Simulation summary

PBEsol predicts that Pb substituting for Ta in Ta2VO6 (P42/mnm) (1 in 8) (remark: not the ground state) has a ΔE<sub>sub</sub> of 4.54 eV. optPBE-vdW predicts that the Zr<sub>Ti</sub> defect in Ti<sub>3</sub>Zn<sub>3</sub>N (Fd-3m) (substitution level 1/12) has a ΔE<sub>sub</sub> of 0.06 eV. PBEsol predicts that the Co<sub>Mg</sub> defect in AlB2-type MgB<sub>2</sub> (substitution level 1/8) has a ΔE<sub>sub</sub> of 0.35 eV. vdW-DF-cx predicts that As substituting for Bi (site 1 of 2) in BiO2 (Pnna) (1 in 16) (remark: doubtful: it includes the strain energy of another functional's geometry) has a ΔE<sub>sub</sub> of 0.71 eV.